Calculations on VMnIrGa [I-4m2] with DFT (r2SCAN) (remark: metallic, and in good metals electrons carry most of the heat) yield a Pugh's ratio B/G of 2.33, a P-wave velocity VP of 4.92 km/s, a shear-wave speed cs of 2.57 km/s, an average sound velocity of 2.88 km/s, a ΘD of 358 K and a κ_min of 0.98 W/(m K).